DFT results

## rhombohedral InGa4Al2Sb7 (space group R3m)
DFT (r2SCAN) results
remark: doubtful: the gap is so narrow that the bands may be inverted
hole mass (harmonic mean over directions): 0.082 m_e

## triclinic C14H22CuN4 (space group P-1), external pressure of 0.5 GPa
r2SCAN+D3(BJ) results
remark: doubtful
hole mass (harmonic mean over directions): 6.605 m_e